Simulation summary

When W<sub>3</sub>Ge<sub>2</sub>Si<sub>4</sub> [#42] is calculated with DFT (LDA) (remark: doubtful), the average DOS within approximately ±0.2 eV of the Fermi level is 0.126 states/eV per atom. We ran DFT (PBEsol) on intermetallic PtCu<sub>4</sub>Al<sub>2</sub> [#160] (+0.8% uniaxial strain parallel to [0001]) and found that its average DOS within approximately ±0.2 eV of the Fermi level is 0.335 states/eV per atom, its strain-induced change in total energy is 0.335 meV/atom and its tension-positive uniaxial stress is 1.356 GPa. We ran DFT (PBE) on Ti2TaVSi4 [Pmm2] (+0.5% biaxial strain in the (001) plane) and found that its average DOS within approximately ±0.2 eV of the Fermi level is 0.520 states/eV per atom. We ran DFT (PBEsol) on intermetallic Ru<sub>4</sub>Ir [#8] (+1.5% uniaxial strain parallel to [010]) and found that its average DOS within approximately ±0.2 eV of the Fermi level is 0.778 states/eV per atom, its strain-induced change in total energy is 4.834 meV/atom and its tension-positive uniaxial stress is 7.744 GPa. We ran DFT (r2SCAN) on a two-dimensional crystal of PtHfS<sub>2</sub>Te<sub>2</sub> and found that its average DOS within approximately ±0.2 eV of the Fermi level is 0.218 states/eV per atom. When CrSb (P63/mmc) is measured, the ordered moment is 2.7 μB (B8_1 (NiAs type), for Cr, given as 2S, below Neel point, neutron diffraction). When NiAs-type CrSb is calculated with DFT (PBEsol), the average DOS within approximately ±0.2 eV of the Fermi level is 0.591 states/eV per atom, the spin polarisation near the Fermi level is 22.76 % and the maximum local spin moment is 2.562 Bohr magnetons. We ran DFT (LDA) on Cr2PI [Pmn21] (+2% uniaxial strain along [001]) and found that its average DOS within approximately ±0.2 eV of the Fermi level is 0.664 states/eV per atom and its maximum local spin moment is 3.419 Bohr magnetons. When Li4AgInSn2 [R-3m] is calculated with DFT (PBEsol), the average DOS within approximately ±0.2 eV of the Fermi level is 0.323 states/eV per atom. We ran DFT (r2SCAN) on SnSeTe [#186] and found that its average DOS within approximately ±0.2 eV of the Fermi level is 0.513 states/eV per atom. When B2 PtTi is calculated with PW91, the average DOS within approximately ±0.2 eV of the Fermi level is 1.458 states/eV per atom. We ran RPBE on intermetallic ScNbNi<sub>2</sub> [#6] (+3% uniaxial strain parallel to [001]) and found that its average DOS within approximately ±0.2 eV of the Fermi level is 0.772 states/eV per atom and its Fermi velocity averaged over the Fermi surface is 2.011 10⁵ m/s. When Ni<sub>4</sub>SiGe<sub>3</sub> [#6] is calculated with optB88-vdW, the average DOS within approximately ±0.2 eV of the Fermi level is 0.307 states/eV per atom. When the nickel vanadium sulfide NiV<sub>2</sub>S<sub>4</sub> [#12] is calculated with DFT (r2SCAN), the average DOS within approximately ±0.2 eV of the Fermi level is 0.699 states/eV per atom. We ran DFT (PBEsol) on B2 NiAl [#221] and found that its average DOS within approximately ±0.2 eV of the Fermi level is 0.414 states/eV per atom and its Fermi velocity averaged over the Fermi surface is 7.349 10⁵ m/s. We ran rev-vdW-DF2 on the vanadium molybdenum carbide VMoC [#156] (+1% (11-20) biaxial strain, out-of-plane dimension fixed) and found that its average DOS within approximately ±0.2 eV of the Fermi level is 0.512 states/eV per atom, its Fermi velocity averaged over the Fermi surface is 4.457 10⁵ m/s, its strain-induced change in total energy is 4.448 meV/atom and its average in-plane stress (tensile positive) is 5.885 GPa. We ran revPBE on W<sub>4</sub>TaCN<sub>4</sub> [#187] (remark: doubtful: the k-mesh, or the interpolation on it, may be too coarse) and found that its average DOS within approximately ±0.2 eV of the Fermi level is 0.382 states/eV per atom. We ran DFT (r2SCAN) on intermetallic CuIn [#166] (at 10 gigapascals) and found that its average DOS within approximately ±0.2 eV of the Fermi level is 0.326 states/eV per atom and its Fermi velocity averaged over the Fermi surface is 12.37 10⁵ m/s. When the cadmium lead antimonide CdPbSb<sub>2</sub> [#115] (at 2 gigapascals) is calculated with DFT (PBE) (remark: doubtful), the average DOS within approximately ±0.2 eV of the Fermi level is 0.187 states/eV per atom. When a two-dimensional crystal of aluminum telluride Al<sub>2</sub>Te<sub>3</sub> is calculated with DFT (PBE), the average DOS within approximately ±0.2 eV of the Fermi level is 0.255 states/eV per atom. When Mg2PtLi [P63/mmc] is calculated with DFT (PBEsol), the average DOS within approximately ±0.2 eV of the Fermi level is 0.396 states/eV per atom. We ran PBE+D3(BJ) on intermetallic BaCaAl<sub>8</sub> [#65] and found that its average DOS within approximately ±0.2 eV of the Fermi level is 0.261 states/eV per atom. We ran PBEsol+SOC on epsilon-SnAg<sub>3</sub> [#59] (remark: doubtful: the k-mesh, or the interpolation on it, may be too coarse) and found that its average DOS within approximately ±0.2 eV of the Fermi level is 0.263 states/eV per atom. We ran DFT (PBE) on C15 Ir<sub>2</sub>Sr (-3.6% uniaxial strain parallel to [111]) (remark: doubtful: the average over energy may be far from the value at the Fermi level itself, and can even change the other way) and found that its average DOS within approximately ±0.2 eV of the Fermi level is 1.046 states/eV per atom. We ran revPBE on Cd<sub>2</sub>K<sub>4</sub>CS<sub>2</sub> [#123] (at 1 gigapascals) and found that its average DOS within approximately ±0.2 eV of the Fermi level is 0.519 states/eV per atom.